DFT results

DFT-r2SCAN gives Li₄Ti₄Pt₄AlGa₃ [I4mm, no. 107] (remark: doubtful: the cell and its end members may not have kept one structure) an enthalpy of mixing ΔH_mix from the P4/nmm end members LiTiPtGa and LiTiPtAl of 1.155 meV/atom.